When Ca3YIn12 (P4/mmm) is calculated with r2SCAN, the ħω_p (intraband, unscreened) is 6.26 eV, the smallest principal value of unscreened ħω_p is 5.96 eV, the energy of the lowest-lying plasmon is 11.67 eV, the localised surface plasmon Q factor (−ε_1/ε_2) for 633 nm light is 1.5, the percentage of solar radiation absorbed by an opaque slab is 20 % and the light transmittance τ_v of a 10 nm layer is 21 %. We ran r2SCAN on rhombohedral Mg2InCr3S8 (R-3m) and found that its formation energy relative to the convex hull is 18 meV/atom, its cohesive energy is 4.03 eV per atom and its crystal density is 3.46 g/cm³. We ran r2SCAN on cubic ZrNiRhIn (F-43m) and found that its N_4d(E_F) of Zr in states/(eV·Zr atom) is 0.36, its N_3d(E_F) of Ni in states/(eV·Ni atom) is 0.41, its N_4d(E_F) of Rh in states/(eV·Rh atom) is 0.43, its N_5s(E_F) of In in states/(eV·In atom) is 0.014 and its N_5p(E_F) of In in states/(eV·In atom) is 0.19. When C18H14N4OS (P21) is calculated with r²SCAN+rVV10, the mean net atomic charge of C from Bader analysis is 0.22 e, the mean net atomic charge of H from Bader analysis is 0.10 e, the mean net atomic charge of O from Bader analysis is -1.23 e, the mean net atomic charge of N from Bader analysis is -1.10 e and the mean net atomic charge of S from Bader analysis is 0.31 e. When Ti4Sb2AsP (P-3m1) is calculated with r2SCAN, the distance between the nearest titanium and phosphorus atoms is 2.46 Å, the distance between the nearest titanium and arsenic atoms is 2.53 Å and the distance between the nearest titanium and antimony atoms is 2.81 Å. When cubic YScRu4 (F-43m) is calculated with r2SCAN, the logarithmic derivative of the magnetic moment with respect to volume is 6.23 and the bulk modulus (K) is 187 GPa. We ran r2SCAN on monoclinic Pd8Sb2Se (C2/m) and found that its density of states at the Fermi level is 0.37 per eV per atom. When tetragonal Sr2MnPd3Sn4 (P-4m2) is calculated with r2SCAN, the density of states at the Fermi energy including spin-orbit interaction is 0.49 per eV per atom. When tetragonal MgIn2F4 (I4/mmm) is calculated with r2SCAN, the m_e* (DOS) is 1.2 m_e, the effective density of states in the conduction band at 300 K is 3.1e+19 cm^-3, the energy distance from the lowest conduction band to the next is 0.56 eV, the effective mass of holes is 1.1 m_e, the hole DOS effective mass is 6.0 m_e and the effective valence band density of states (300 K) is 3.7e+20 cm^-3. When monoclinic RbK3As2O5 (Cm) is calculated with r²SCAN shifted to the HSE06 gap, the RI at 589 nm (vibration direction 25° from a) is 1.69, the refractive index n_b at 589 nm is 1.75 and the RI at 589 nm (35° from the c axis) is 1.78. When monoclinic C10H10ClN3O2S (Cc) is calculated with r²SCAN+rVV10 shifted to the HSE06 gap, the E_onset (direct absorption, α = 1/μm) is 4.85 eV, the calculated offset of the absorption onset above the band gap is 0.05 eV, the E_onset (direct absorption, α = 10/μm) is 4.87 eV, the absorption coefficient at 589 nm from direct transitions is 0.00 per μm and the maximum theoretical PV efficiency for a 0.5-micrometer-thick absorber (direct absorption only) is 0.0 %. When monoclinic MnSb2S4 (C2/m) is calculated with r²SCAN+rVV10, the average Bader volume per Mn atom is 11.3 Å3, the average Bader volume per Sb atom is 23.8 Å3 and the average Bader volume per S atom is 27.6 Å3.